Simulation summary

compound & symmetry & theory & remark & E_mix (ref. Bi₂Sn₂O₇ and Sb₂Sn₂O₇, both Fd3̄m) [meV/atom] \\
\hline
BiSbSn2O7 & Imma & revPBE+D3(BJ) & doubtful: it includes the strain energy of another functional's geometry & -1.611 \\